First-principles data

CaMgTi2O6 (Pmn21) was studied in rigid-ion Morse (force field) (remark: doubtful: the cell and its end members may not have kept one structure), where its energy of mixing ΔE_mix (reference states: CaTiO3 and MgTiO3, both in space group Pnma) equals 26.19 meV/atom.